Simulation summary

1. Cs<sub>2</sub>NpO<sub>2</sub>(SO<sub>4</sub>)<sub>2</sub> (space group No. 14): r2SCAN+U hull distance 0.0 meV per atom, mass density 4.42 g/cm3
2. NH<sub>4</sub>Sb<sub>4</sub>F<sub>13</sub> (space group No. 82): r2SCAN meta-GGA average electron effective mass 2.00 mₑ
3. Sc<sub>2</sub>CoNi (space group No. 123): r2SCAN meta-GGA mean Bader atomic volume of scandium 10.8 Å3, mean Bader atomic volume of cobalt 20.3 Å3, mean Bader atomic volume of nickel 20.5 Å3
4. Zr<sub>6</sub>GaC<sub>4</sub> (space group No. 63): r2SCAN meta-GGA ω<sub>p</sub> 2.87 eV, root-mean-square Fermi velocity 4.02 ×10⁵ m/s, resistivity–mean free path product (ρλ) 26.4 ×10⁻¹⁶ Ω m², smallest principal plasma frequency 1.84 eV, ω<sub>p</sub>,max 3.54 eV, resistivity–mean free path product along the best axis 18.5 ×10⁻¹⁶ Ω m²
5. YZr5 (space group Amm2): r2SCAN meta-GGA single-crystal elastic constant C11 151 GPa, single-crystal elastic constant C12 52.4 GPa, single-crystal elastic constant C13 49.8 GPa, single-crystal elastic constant C22 149 GPa, single-crystal elastic constant C23 46.7 GPa, single-crystal elastic constant C33 141 GPa
6. Mg8Ag2Sn (space group C2/m): r2SCAN meta-GGA Re ε<sub>r</sub> at 633 nm wavelength -24, imaginary relative permittivity (2nk) at 633 nm 18
7. Ag<sub>2</sub>Bi (space group No. 227): r2SCAN meta-GGA reflectivity at 450 nm 59 %, reflectivity at 550 nm 64 %, reflectivity at 633 nm 66 %, reflectivity at 650 nm 65 %
8. cervantite (diantimony tetroxide): r2SCAN meta-GGA ∂E<sub>g</sub>/∂p 40.7 meV/GPa, calculated change in band gap per unit volumetric strain -4.33 eV, calculated direct-gap volume deformation potential a<sub>V</sub> -4.53 eV, bulk modulus B 107 GPa; vs measured: bulk modulus = 143 GPa (α)
9. CoPt<sub>4</sub>Cu<sub>5</sub> (space group No. 2): r2SCAN meta-GGA Fermi-level DOS projected onto Co 3d orbitals (per eV per Co atom) 0.87, Fermi-level DOS projected onto Pt 5d orbitals (per eV per Pt atom) 0.57, Fermi-level DOS projected onto Cu 3d orbitals (per eV per Cu atom) 0.20
10. tetragonal CePdAl<sub>3</sub>: r2SCAN meta-GGA principal component of the electric field gradient at the palladium site 0.39 ×10²¹ V/m², EFG asymmetry parameter η at the Pd site 0.27, modulus of the palladium nuclear quadrupole coupling e²Qq/h 6.27 MHz, position of the highest-frequency peak in the palladium NQR spectrum 1.85 MHz
11. La3PtNTe (space group P21/m): HSE06 hybrid DFT calculated E<sub>g</sub>^SOC 0.00 eV
12. Sc<sub>5</sub>Bi<sub>4</sub>Te (space group No. 87): r2SCAN+rVV10 shear modulus G 39.4 GPa, tensile modulus 98.7 GPa, Poisson's ratio 0.25, mass density 7.46 g/cm3, bulk modulus B 66.8 GPa, universal anisotropy index A^U 0.97